Simulation summary

- BaZnCl4(010) slab [Pbcn, no. 60]: r2SCAN+rVV10 E_surf 0.34 J m-2
- TiNb4Mo3(10-17) slab [R-3m, no. 166]: DFT (PBEsol) work function Φ 3.92 eV
- TiRu3O8 [Immm]: Meep, on r2SCAN wire grid polarizer contrast ratio at 365 nm 15.9 dB, WGP transmittance at 365 nm 69 %
- CaPbGeO5 [C2/c, no. 15]: r2SCAN meta-GGA mean atomic volume 13.6 Å³/atom
- orthorhombic Sr2Si: r2SCAN meta-GGA shear modulus μ 19 GPa, E-modulus 47 GPa
- InAlN2 [Pmc21, no. 26]: Boltzmann equation in r2SCAN highest-to-lowest directional ratio of lattice thermal conductivity κ_l at 300 K obtained by solving the BTE with r2SCAN force constants 1.56, lowest directional κ_L at 300 K (r2SCAN, phonon BTE) 62.57 W m⁻¹ K⁻¹, mean fractional phonon linewidth ⟨Γ/ω⟩ at T = 300 K from r²SCAN 0.4 %, κ_l,avg (300 K, phonon BTE, r2SCAN) 75.29 W m⁻¹ K⁻¹
- Sr2Pd4As3 [I-4m2, no. 119]: r2SCAN meta-GGA bulk elastic modulus 92 GPa
- V2C [P-3m1, no. 164]: anisotropic Eliashberg theory in r2SCAN T_c (anisotropic Eliashberg, r2SCAN, any SOC correction included) 0.0 K
- RaCa3Ti4O12 [P4/mmm]: r2SCANh (remark: without LO-TO splitting) highest phonon wavenumber at q = 0 (without LO–TO splitting) 873 cm-1
- MgBe2Te3 [Cmc21, no. 36], temperature: 900, carriers: electrons, doping: 19: r2SCAN's bands with HSE06's correction to the gap (with spin-orbit coupling) bandgap calculated with spin–orbit coupling (SOC) 2.88 eV
- Zn4Se3S [R3m]: AMSET without the carriers' screening of phonons (r2SCAN's bands fitted to HSE06's, with spin-orbit coupling) relative contribution of polar optical phonons to electron scattering in the pure crystal at 300 K 97 %, AMSET n-type PF_best/PF_worst at 300 K and the optimal doping for the best axis 1.0, (S²σ)_max along the best-performing axis (n-type, T = 300 K, AMSET) 2.8 μW/(cm K²), σ (AMSET, n_e = 10¹⁹ cm⁻³, T = 300 K) 275 S/cm, μ_e (n = 10¹⁹ cm⁻³, 300 K, AMSET) 171 cm²/(V s)
- CuHg2InS4 [I-42m, no. 121], temperature: 300: HSE06 hybrid DFT HSE06 κ_ph(300 K) along the crystallographic c axis from the Peierls–Boltzmann equation 1.55 W m⁻¹ K⁻¹
- Y2Te [I4/mmm, no. 139]: DFT (PBEsol) computed band gap 0.00 eV
- Cs2TiGe3O9 [P63/m, no. 176]: derived from HSE06, and from the Bethe-Salpeter equation (on r2SCAN's bands, from G0W0's gap), with any spin-orbit correction lowest bright exciton energy (incl. any SOC shift) 4.63 eV
- Ta5V(010) slab [Cmmm, no. 65]: DFT (PBEsol) work function Φ 4.84 eV
- Cu2SiSeS2(121) slab [Imm2, no. 44]: r2SCAN meta-GGA (remark: may be polar) E_surf 0.47 J m-2